dimer-reconstructed Ge(100)-(2×1) surface, each dimer atom capped by one H, after uptake of 3.1 HCl nm⁻², in-plane supercell area: 1.28 nm2 / r²SCAN+rVV10 (remark: a rebuilt layer, which a real surface needn't reach; from a provisional projection) / mean ICOHP per H-Ge bond, added H with 1 Ge neighbors: -6.05 eV / avg. H-Ge bond order from ICOBI, added H on 1 Ge: 0.91
heavily bromine-doped In2O3 (Ia-3) with 4.17% oxygen-site substitution (1.9×10²¹ cm⁻³), without spin-orbit coupling, periodic arrangement of neutral dopant atoms, undoped bulk r2SCAN cell dimensions / LAK on r²SCAN geometries (remark: not checked against measurements) / dopant-induced VB edge shift (host-core reference): -0.054 eV / Bloch spectral weight of the VB edge: 92 % / Br contribution to the valence band maximum: 1.8 % / shift of the conduction band minimum on doping, referenced to the host atomic cores: 0.013 eV / Bloch spectral weight of the CB edge: 95 % / atom-projected weight of Br at the conduction band edge EC: 1.7 %
HfSiO4 on Si(001), O atom (bonded to 2 Si at 1.65 Å with an angle of 143°; 1.7 Å from the defect's centre; at the interface) at a Si dangling bond (backed by two Si and one O) (charge 0; spin moment 1 μB; 0.6 Å into the Si from the interface) in a stack / r²SCAN ΔSCF on HSE06 geometries (remark: atoms' shifts narrowly missed their lab check; one small model of the interface; the mean of any spin-split line) / O 1s CLS vs. mean BE inside defect-free a-HfSiO4: -0.38 eV
a bilayer of boron phosphide on WSSe (Se-W-S from the bottom) midway between AbA Ba and AbA Cb stacking, sites lettered from the bottom, anions in capitals, strained to a common lattice / optB86b-vdW (remark: not checked against measurements; sensitive to the choice of valence shells) / E − E(AbA Ba): -4.83 meV per unit cell / d_int (distance between the layers' facing atomic planes): 3.424 Å
dissociation of adsorbed CH3CH2OH into adsorbed CH2CH2OH and H on Cl-precovered Ru(0001) (5.9 Cl atoms per nm²), periodic surface cell of 1.02 square nanometres / rev-vdW-DF2 (remark: not checked against measurements) / ΔE of reaction with adsorbates at infinite separation: 0.22 eV
NH2 on the methylcyclopentadienyl-modified Rh(211) slab (initial MeCp surface density 1.7 per nm²), periodic surface cell of 1.78 square nanometres / rev-vdW-DF2 (remark: the layer has a lower arrangement that the search missed) / d(N_ads–Rh_surf), shortest: 2.05 Å / N-H bond length of the adsorbed species: 1.02 Å
NaCl-type ZnO with 16.7% Na and 16.7% In substitution on the cation sublattice, no applied stress, one SQS realization with cell contents Zn32Na8In8O48 / DFT-PBEsol (remark: the same calculation in r2SCAN+rVV10 missed its lab check) / relative energy (wurtzite phase = 0): 21.9 meV per formula unit
interstitial oxygen close to the interface of m-HfO2(001) with amorphous SiO2, 0.3 Å into the monoclinic HfO2 from interface 2, bonded to 2 O at charge +2, bonded to 2 Hf + 1 Si at charge -2 / TASK (remark: one site in one model; the defect moves or rebonds away from this site; its depth differs with its charge; the same calculation in HSE06 missed its lab check) / trap level Et(+1/0) above EV of monoclinic HfO2: 1.62 eV
(2×1)-reconstructed Si(100) surface with each dimer capped by one OH and one H and all OH on the same side of the row, band of the bend of OH bonded to Si (mixed with the Si-O stretch of OH bonded to Si; motion of the slab's own bonds; one mode per cell) at the reacting site after the step O-H* + O-MoO2Cl* → (O)2MoO2* + HCl (earlier: MoO2Cl2 binds at O-H and loses Cl as HCl), slab model with a cell area of 1.2 nm² / rev-vdW-DF2 (remark: the product may have lower forms) / vibrational frequency in the harmonic approximation: 864 cm⁻¹
amorphous phase of In-Ga-Zn-O with 3:1:1 cation stoichiometry, O atom (bonded to 1 In, 1 Ga and 1 Zn; 3.91 Å from the defect) at interstitial H (charge -1; as a hydroxyl; nearest metals Ga at 2.4 Å, Zn at 2.5 Å, In at 2.6 Å, In at 2.8 Å and In at 2.9 Å) / DFT-r2SCAN (remark: such values missed their lab check; a learned potential made the glass; it may ionize in a larger cell; metals trap two of the electrons, and in HSE06 such forms are almost never as stable as charge +1; includes a lasting rearrangement of the glass) / C_Q(¹⁷O): 4.96 MHz / η (EFG): 0.27
gaseous IrOF4, name: tetrafluorooxoiridium / G0W0@ωB97X-D3(BJ)//ωB97X-D3(BJ) (remark: not checked against measurements) / EB of occupied level 7 (numbered from the HOMO, degenerate levels grouped): 15.8 eV / EB of occupied level 8 (numbered from the HOMO, degenerate levels grouped): 16.6 eV / EB of occupied level 9 (numbered from the HOMO, degenerate levels grouped): 16.8 eV / EB of occupied level 10 (numbered from the HOMO, degenerate levels grouped): 17.6 eV / EB of occupied level 11 (numbered from the HOMO, degenerate levels grouped): 18.1 eV / EB of occupied level 12 (numbered from the HOMO, degenerate levels grouped): 18.7 eV
amorphous In-Ga-Zn oxide (In:Ga:Zn = 1:3:6), O atom (bonded to 4 Zn; 3.96 Å from the defect) at interstitial H (charge -1; as H on metal; nearest metals Zn at 1.7 Å, Ga at 1.9 Å, Zn at 2.1 Å, Ga at 2.4 Å and Zn at 2.9 Å) / HSE06 on r²SCAN geometries (remark: such values missed their lab check; a learned potential made the glass; usually not the lowest form at this charge) / C_Q(¹⁷O): 1.30 MHz
In-Zn-O in the amorphous phase (In:Zn at. ratio 5:1), O atom (bonded to 3 In; 3.53 Å from the defect) at an O vacancy holding one H (charge -1; as H on metal; the missing O was bonded to 4 In; nearest metals In at 1.9 Å, In at 2.0 Å, In at 2.3 Å, In at 2.9 Å and Zn at 3.7 Å) / DFT-r2SCAN (remark: not checked against measurements; a learned potential made the glass; it may ionize in a larger cell; metals trap two of the electrons, and in HSE06 such forms are almost never as stable as charge +1; without the cell's charged background, about 0.2 eV higher per unit of positive charge; with the core hole its sign may differ) / initial-state oxygen 1s core-electron binding energy minus its mean value in the film without defects: -0.28 eV / initial-state chemical shift of the O 1s XPS binding energy from the same atom's defect-free value: -0.15 eV
HfB2 [P6/mmm], Co migration by the vacancy mechanism, on Hf's site, paired with a vacancy of Hf / PBEsol on r²SCAN geometries (remark: the same calculation in r2SCAN missed its lab check; may not be converged with the cell's size; an upper bound) / activation energy for diffusion with a frozen-in vacancy concentration: 4.77 eV
sinoite (Si2N2O), oxygen antisite on the nitrogen site, total magnetic moment 0 μB for q = -1 and 1 μB for q = -2, metastable configuration at q = -1 / DFT-r2SCAN (remark: one charge is never the lowest (negative U)) / offset ΔQ of the potential energy curve minima for charge states -1 and -2: 4.95 amu^½ Å / largest single-atom relaxation between charge states -1 and -2: 0.48 Å
amorphous GeSe, one H2O molecule, at one cell's bottleneck, centred 1.66 Å from the nearest atom of the undisturbed glass, closest contact H to Se 2.19 Å / transition-state theory on r²SCAN+rVV10 (remark: not checked against measurements; a learned potential made the glass; may hold only below about 10^4 Pa; a lower path may be missing; uncertain by an order of magnitude or more; a real film may be far more permeable) / log10(P in mol/m/s/Pa) for the given cell, dilute-gas regime, 25 °C: -29.6
2H-WS2 (P63/mmc) with Sb on 2.08% of the S sites (7.7×10²⁰ cm⁻³), bulk layered crystal, periodic array of neutral dopants, at the undoped r2SCAN+rVV10 lattice, no spin-orbit coupling / LAK on r²SCAN+rVV10 geometries (remark: the same calculation in HSE06 missed its lab check) / m*_opt along c (rigid-band model of the undoped host at the same hole density): 0.933 m₀ / optical effective mass perpendicular to the c axis of the undoped host in the rigid-band approximation at the same hole concentration: 0.716 m₀
3C-SiC, silicon-site boron, at the chemical-potential limit giving the lowest formation energy, Δμ(B) = -0.16 eV, Δμ(Si) = -0.59 eV (elemental references) / r²SCAN with HSE06 band edges (remark: not checked against measurements) / E_form at the VBM (q = 0): 2.56 eV
beta-Si3N4 (0001) (clean surface), C atom (bonded to 3 H and Pt; C-Pt 2.03 Å; one of 2 alike) of intact adsorbed Pt(MeCp)Me3, areal coverage of 0.67 per square nanometer / PBEsol ΔSCF on r²SCAN+rVV10 geometries (remark: its lab check passed, but had no case like this; the surface is metastable, as it has a lower form; partly dissociated, with a bond stretched by over 18%; at best metastable, as a reacted form is lower) / C 1s core-level binding energy (CLBE, from the surface's pre-adsorption vacuum level, aligned to one measured peak): 289.39 eV
monoclinic HfO2, oxygen-site arsenic, Wyckoff 4e, neighbour shell 3 × Hf + 1 × O, d_avg = 2.19 Å / DFT-HSE06 (remark: an unsure finite-size correction; the host's gap may be too narrow; not checked against measurements) / (+7/+5) charge transition level above the VBM: 1.12 eV / (+7/+5) charge transition level below the CBM: 4.60 eV
WN [Pm-3m], Os migration by the interstitial mechanism / DFT-r2SCAN / QTAIM (Bader) net atomic charge of Os at the saddle point: 0.57 e / μ(Os) at the transition state: 0 μ_B / V_rel (saddle point): 13.2 Å3 / shortest Os–N separation in the transition-state geometry: 2.09 Å / shortest Os–W separation in the transition-state geometry: 2.67 Å
H-transfer step from adsorbed SiH(CH3)3 to the Pt(111) surface, SiH(CH3)3* → Si(CH3)3* + H* / RPBE//rev-vdW-DF2 (remark: not checked against measurements) / ΔE of reaction with adsorbates at infinite separation: -1.19 eV
4H-SiC (P63mc) with a substitutional Mn concentration of 3.0×10²¹/cm³ (6.25% of Si lattice sites), neutral impurity under periodic boundary conditions, cubic-like (k) site surrounded by 4 C, site-symmetry group 3m, cell held at the undoped r2SCAN lattice, without spin-orbit coupling / HSE06 on r²SCAN geometries (remark: not checked against measurements; another form is close in energy, and other methods may prefer it) / theoretical mean energy of the lowest majority-channel dopant-induced gap band relative to the valence-band maximum: 1.13 eV / theoretical onset of the lowest majority-spin impurity band in the gap relative to E_VBM: 0.87 eV / theoretical E_top − E_VBM of the lowest majority-spin in-gap impurity band: 2.13 eV / occupation of the lowest in-gap majority-spin impurity band: 89 % / localisation on the Mn atom of the lowest majority-spin in-gap impurity band: 48 % / manganese-neighbour weight of the lowest majority-spin impurity band in the gap: 30 %
diamond(100)-(2×1), with one H on each dimer atom, after replacing 7.9 H per nm² by Br, reaction H(surface) + 1/2 Br2(g) → Br(surface) + 1/2 H2(g), in-plane supercell area: 1.01 nm2 / HSE06//r²SCAN+rVV10 (remark: r2SCAN+rVV10 missed its lab check on metals) / average reaction energy from zero to this coverage: 0.60 eV
an intermediate of the gas-phase oxidative addition NbHCp2 + SiH4 → NbH2(SiH3)Cp2, triplet, with both the old and the new bonds / PW6B95-D3(BJ)//ωB97X-D3(BJ) (remark: not checked against measurements) / H(298 K) − ΣH(free reactants, 298 K): 58.8 kJ mol⁻¹
adsorbed AlH2I on the Al/Cu-terminated (001) facet of the η2 phase of CuAl (lattice parameters a > c > b) / r²SCAN+rVV10//rev-vdW-DF2 (remark: the same calculation in rev-vdW-DF2 missed its lab check on binding energies) / harmonic Gibbs free energy of adsorption at 10 Pa and 200 °C: -1.11 eV / harmonic Gibbs free energy of adsorption at 10 Pa and 300 °C: -0.84 eV / harmonic Gibbs free energy of adsorption at 10 Pa and 400 °C: -0.58 eV
amorphous CaMgSi2O6, one Ar atom, at one cell's lowest site, centred 2.59 Å from the nearest atom of the undisturbed glass, closest contact Ar to O 2.83 Å / r²SCAN+rVV10 (remark: not checked against measurements; a learned potential made the glass) / insertion energy (from the gas phase, negative when bound): 0.28 eV / change in zero-point energy on dissolution: 0.03 eV
corundum (Al2O3), aluminum-site zirconium complexed with oxygen-site fluorine, charge -1, spin 1/2, about C1 symmetry, nucleus: Al with 5 O at 1.81 to 2.06 Å, 2.67 Å from the atom with the most spin / PBEsol on HSE06 geometries / quadrupole coupling constant CQ(²⁷Al): -9.72 MHz / spin density integrated over the atom's Voronoi cell: 0.082 electrons
TS2 (Si–O bond cleavage, SiO2 model cluster Si(OSiH3)F2-OSiH3, aqueous F⁻ etchant), 6 further explicit waters, etchant at 1 mol/L, associative path; at this point: Si-O forms / ωB97M-V/SMD//B3LYP-D4 / Si-O WBO (bond to leaving group): 0.66 / net atomic charge of the silicon centre from intrinsic atomic orbitals: 1.97 e / IAO partial charge of the leaving oxygen atom: -1.03 e / Wiberg bond order (WBO) of the forming silicon–oxygen bond: 0.07
W [Im-3m, #229], random distribution of Ti on the W sublattice, defect-to-lattice-site ratio 3.0:100, frozen ions, orientationally averaged / PBEsol + Kubo-Greenwood (remark: the extrapolation to zero broadening is over 20% unsure; spin-orbit coupling, which is left out, would probably raise it) / residual electrical resistivity: 2.8 μΩ-cm / residual electrical resistivity normalized by defect concentration: 0.93 μΩ cm per % of sites
cubic In2O3, nickel interstitial defect, defect charge +2, spin moment 2 μB, phonon-electron scattering not included / PBEsol (partly with r²SCAN force constants) + T-matrix and Boltzmann transport (remark: the same calculation in r2SCAN missed its lab check on dopants that give free carriers; the defect's scattering is probably a little low; leaves out scattering by the defect's spin or reorientation) / concentration of defects at which the phonon thermal conductivity at 300 K falls by 10%: 4.5e+19 cm⁻³ / concentration of defects at which the phonon thermal conductivity at 300 K falls by 50%: 9.4e+20 cm⁻³
gas-phase formation of RuHCl3 and SiH3SiH2Cl from RuCl4 and Si2H6 via ligand exchange / transition-state theory with Eckart tunneling on ωB97M-V//ωB97X-D3(BJ) (ωB97X-V for some structures) (remark: not checked against measurements; a ground state's spin is unsure; a lower saddle may exist) / log10(k∞/k_coll) at 100 °C: -12.4 / log10(k∞/k_coll) at 200 °C: -10.8 / log10(k∞/k_coll) at 300 °C: -9.7 / log10(k∞/k_coll) at 400 °C: -8.9